Simulation summary

EAM (force field) predicts that CoNi$_{4}$Fe$_{3}$ (space group No. 139) has a Debye temperature from elastic constants of 390.5 K.
MACE-MPA-0 (machine-learned potential) predicts that ScWCo (space group No. 74) has a bulk modulus K of 157 GPa.
SevenNet-0 (machine-learned potential) gives Be3HgS4 (space group P-43m) an atomic volume of 17.4 A^3/atom.
SevenNet-l3i5 (machine-learned potential) predicts that AlCuF6 (space group R-3) has a Hill shear modulus of 41.93 GPa, a Hill-averaged Young's modulus of 92.31 GPa, an elastic stiffness constant C$_{11}$ of 78.58 GPa, an elastic stiffness constant C$_{12}$ of -10.16 GPa, an elastic stiffness constant C$_{13}$ of 31.38 GPa and an elastic stiffness constant C$_{33}$ of 124.1 GPa.
r²SCAN predicts that Nb2TiN3 (space group Immm) (+3% biaxial strain in the (100) plane) has a mean density of states in a window of roughly ±0.2 eV centred on E$_{F}$ of 0.429 states/eV per atom, a strain-induced change in total energy of 30.99 meV per atom and a mean biaxial stress (tension positive) of 15.41 GPa.
SevenNet-0 (machine-learned potential) gives YAgSe$_{2}$ (space group No. 166) an atomic volume of 24.4 A^3/atom.
MGGAC predicts that IrCo$_{2}$Ni$_{2}$Si$_{10}$ (space group No. 160) (at 3 GPa) has a mean density of states in a window of roughly ±0.4 eV centred on E$_{F}$ of 0.198 states/eV per atom.
r²SCAN gives ScB$_{3}$N$_{4}$ (space group No. 38) (Imm2 atomic arrangement) a median optical transition energy of 6.385 eV.
GGA-PBEsol predicts that Ni$_{7}$Cu$_{3}$ (space group No. 12) has an E$_{f}$ of 0.04 eV/atom.
MACE-MPA-0 (machine-learned potential) predicts that Cd$_{3}$Be$_{2}$SSe$_{4}$ (space group No. 160) has an elastic stiffness constant C$_{44}$ of 13.66 GPa, a Poisson's ratio from the Hill-averaged bulk and shear moduli of 0.350, a longitudinal acoustic velocity (polycrystalline average) of 4.061 km/s, a shear sound speed (polycrystalline) of 1.950 km/s and a Debye temperature from elastic constants of 226.8 K.
r²SCAN gives Hf$_{2}$C$_{3}$ (space group No. 63) (constrained to the Hf$_{2}$B$_{3}$ lattice) a mean density of states in a window of roughly ±0.2 eV centred on E$_{F}$ of 0.252 states/eV per atom.
HSE06 predicts that Co3CuNi4 (space group Cm) (-1.5% biaxial strain in the (001) plane) has a mean density of states in a window of roughly ±0.2 eV centred on E$_{F}$ of 0.214 states/eV per atom, a degree of spin polarisation around E$_{F}$ of -9.63 % and a largest local magnetic moment (spin contribution) of 2.183 μB.
rVV10 predicts that Rh$_{5}$GaAs (space group No. 123) has a mean density of states in a window of roughly ±0.2 eV centred on E$_{F}$ of 0.918 states/eV per atom.
PET-OMat-S (machine-learned potential) predicts that antifluorite Li2S (space group Fm-3m) has a Hill shear modulus of 32.71 GPa, a Hill-averaged Young's modulus of 77.34 GPa, an elastic stiffness constant C$_{11}$ of 84.32 GPa, an elastic stiffness constant C$_{12}$ of 18.69 GPa, an elastic stiffness constant C$_{44}$ of 32.64 GPa and a Poisson's ratio from the Hill-averaged bulk and shear moduli of 0.182.
SG4 gives Hg$_{3}$MgSTe$_{3}$ (space group No. 160) an E$_{f}$ of -0.24 eV/atom.
r2SCAN+rVV10 predicts that Hf$_{2}$Co$_{2}$SiGe$_{3}$ (space group No. 38) has a mean density of states in a window of roughly ±0.2 eV centred on E$_{F}$ of 0.412 states/eV per atom.
B1WC predicts that Hg$_{3}$Mg$_{5}$S$_{7}$Se (space group No. 156) has a theoretical E$_{g}$ (direct) of 1.627 eV.
EAM (force field) predicts that Pt$_{2}$PdCo$_{3}$ (space group No. 156) has an elastic stiffness constant C$_{44}$ of 60.99 GPa, a Poisson's ratio from the Hill-averaged bulk and shear moduli of 0.358, a longitudinal acoustic velocity (polycrystalline average) of 4.600 km/s, a shear sound speed (polycrystalline) of 2.163 km/s and a Debye temperature from elastic constants of 306.8 K.
HSE06 predicts that Hf$_{2}$SnO (space group No. 43) (at 4 GPa) has an atomic volume of 17.7 A^3/atom.
LDA predicts that CuPd$_{5}$Cd$_{2}$ (space group No. 139) has a mean density of states in a window of roughly ±0.2 eV centred on E$_{F}$ of 0.616 states/eV per atom.
WC gives InAl3P3As (space group P3m1) (on the lattice of GaAl3P3As) a theoretical bandgap of 1.25 eV.
WC gives a two-dimensional structure of GaB$_{3}$N$_{2}$P$_{2}$ (uniaxial strain ε$_{yy}$ = +2%, y in-plane and ⊥ shortest lattice vector) (remark: doubtful) an electron affinity of 3.47 eV.
PET-MAD-S 1.6 (machine-learned potential) predicts that Al$_{4}$BPAs$_{4}$ (space group No. 44) has a Hill shear modulus of 50.95 GPa, a Hill-averaged Young's modulus of 125.7 GPa, a Poisson's ratio from the Hill-averaged bulk and shear moduli of 0.233, a Vickers hardness (empirical model) of 7.693 GPa, a longitudinal acoustic velocity (polycrystalline average) of 6.341 km/s and a shear sound speed (polycrystalline) of 3.740 km/s.
LDA gives MgGeSi2N4 (space group I-4) a theoretical bandgap of 0.00 eV.